Q: What does r2SCAN+rVV10 give for a freestanding Hf₀.₅Zr₀.₅O₂ membrane with (001) faces and 5 cation layers, derived from the antipolar orthorhombic Pbca polymorph (indexed on a 10.0 × 5.2 × 5.1 Å cell, Hf and Zr in alternate planes, bare) (remark: not checked against measurements)?
A: The mean effective coordination number CN_eff for cation plane 1 from the top surface and its counterpart from the bottom surface is 5.0, the mean effective coordination number CN_eff for cation plane 2 from the top surface and its counterpart from the bottom surface is 6.7 and the mean effective coordination number CN_eff for cation plane 3 from the top surface and its counterpart from the bottom surface is 6.8.

Task: estimate the B2GP-PLYP-D3(BJ)//ωB97X-D3(BJ) result for the gas-phase ion-pair formation e⁻ + SnH2 → SnH⁺ + H⁻ + e⁻ (remark: not checked against measurements).
Answer: 0 K thermochemical threshold energy 9.25 eV

Task: estimate the HSE06-D3(BJ)//r2SCAN+rVV10 result for an inhibitor layer of pyrrole (bound by pyrrole + OH* → C4H4N* + H2O) on amorphous SiO₂ film surface with an areal OH density of 4.1/nm² (1.45 nm² cell) (remark: r2SCAN+rVV10 missed its lab check on layers' densities and losses; one patch of a glass that a learned potential made; the slab has a lower form; this layer may not form).
Answer: reaction energy per added molecule from 0 to 0.7 per nm² 0.24 eV, reaction energy per added molecule from 0.7 to 1.4 per nm² 0.33 eV and reaction energy per added molecule from 1.4 to 2.1 per nm² 0.52 eV

Q: What does transition-state theory on HSE06-D3(BJ)//r2SCAN+rVV10 give for RuO4 adsorbed on a full inhibitor layer of butylamine (bound by BuNH2 → C4H11N*; 1.7 per nm²) on a-Si₃N₄ with an areal density of 4.3 per nm² for NH₂ and 4.3 per nm² for NH (1.16 nm² cell, gas at 10 Pa) (remark: not checked against measurements; one patch of a glass that a learned potential made; the adsorbed precursor is ionized, so this holds only at about one per cell; the slab has a lower form; with estimated vibrations)?
A: The log10 of the equilibrium fractional coverage by the intact molecule at 250 °C, ignoring reactions is -1.8.

Q: What does LAK on r2SCAN geometries give for an In atom (neighbours O at 2.09, 2.14, 2.14, 2.19 and 2.28 Å; nearest metal In at 3.03 Å; 3.03 Å from the defect) at interstitial H (charge +1; as a hydroxyl; nearest metals In at 2.6 Å, In at 2.7 Å, In at 2.7 Å, In at 3.0 Å and Ga at 3.0 Å) in amorphous indium gallium oxide with an atomic In:Ga ratio of 1:1 (remark: such values missed their lab check, which had only other elements; a learned potential made the glass; includes a lasting rearrangement of the glass)?
A: The indium-115 quadrupolar coupling C_Q is 253 MHz and the EFG asymmetry parameter η is 0.57.

Q: What does B2GP-PLYP-D3(BJ)//ωB97X-D3(BJ) give for the gas-phase electron-impact dissociative ionization PtO(OH)₂ + e⁻ → OH⁺ + PtO(OH) + 2e⁻ (remark: not checked against measurements; spin-contaminated)?
A: The 0 K thermochemical threshold energy is 15.58 eV.

Task: estimate the HSE06 on r2SCAN geometries result for an O atom (bonded to 1 In and 3 Ga; to 1 In and 2 Ga without the defect; 2.40 Å from the defect) at interstitial H (charge -1; as H on metal; nearest metals Ga at 1.7 Å, Zn at 1.8 Å, Ga at 2.5 Å, In at 2.9 Å and In at 3.2 Å) in a-InGaZnO₄ (cooling rate 3 K/ps) (remark: such values missed their lab check; a learned potential made the glass; usually not the lowest form at this charge).
Answer: ¹⁷O QCC (C_Q) -3.77 MHz

Q: What does rev-vdW-DF2 give for gaseous C2H10BN (SMILES [BH3-][NH+](C)C) (from the crystal with space group P21/c, 4 formula units per primitive cell)?
A: The magnitude of the molecular dipole is 5.14 D, the minimum harmonic wave number is 181 1/cm and the average B-N bond distance is 1.632 Å.